First-principles data

- dicalcium germanide (I4/mmm, tetragonal), substitutional K on the Ca site (K_Ca), 1-in-16 doping, with +1.5% equibiaxial strain parallel to (001): DFT (PBE) (remark: doubtful) net spin moment of the cell 1 μB
- Ge3N8Si3 (Pm, monoclinic), substitutional O on the N site (O_N) (site 4 of 8), with 6.25% oxygen: DFT (PBEsol) net spin moment of the cell 0.999 μB, largest spin moment on one atom 0.304 μB
- Ga2InO6Sc (R3, rhombohedral), neutral vacant Ga site (Va_Ga) (site 1 of 2), 40-site supercell: r2SCAN meta-GGA net spin moment of the cell 3 μB, largest spin moment on one atom 0.519 μB
- TiO2 (Fd-3m), Cl substituting for O, 1 in 16: DFT (PBEsol) (remark: doubtful: the moment doesn't fit the electron count, so bands are partly filled on this k-mesh) net spin moment of the cell 0.826 μB, largest spin moment on one atom 0.223 μB